Calculated properties

Pd2RhYB (No. 123) was studied in DFT (r2SCAN), where its bulk modulus equals 167 GPa.
RhCoSrSi2 (No. 119) was studied in DFT (r2SCAN), where its bulk modulus equals 84 GPa.
Within r²SCAN+U, MgV2O4 (C2/c) is found to have a bulk modulus of 186 GPa.
Zn3ZrSc2 (No. 123) was studied in DFT (r2SCAN), where its bulk modulus equals 92 GPa.
Within DFT (r2SCAN), AgNiLa3 (No. 12) is found to have a bulk modulus of 38 GPa.
Within DFT (r2SCAN), Sr4RhZn3 (Pmm2) is found to have a bulk modulus of 29 GPa.
Within r²SCAN+rVV10, NbTaAg6S8 (No. 115) is found to have a bulk modulus of 26 GPa.
Within DFT (r2SCAN), Cs2TiF6 (Fm-3m) is found to have a bulk modulus of 17 GPa.
Within r²SCAN+U, MnFe2Sb2P6O24 (No. 148) is found to have a bulk modulus of 73 GPa.
Ni2ZrSc (No. 38) was studied in DFT (r2SCAN), where its bulk modulus equals 123 GPa.
MgSc2La5 (No. 107) was studied in DFT (r2SCAN), where its bulk modulus equals 32 GPa.
Within DFT (r2SCAN), Sn4PtCo (No. 166) is found to have a bulk modulus of 107 GPa.